Q: What does DFT-r2SCAN give for NaLiH6Si4O12 (space group Cc)?
A: The average distance between Na and its 5 nearest neighbours is 2.366 Å.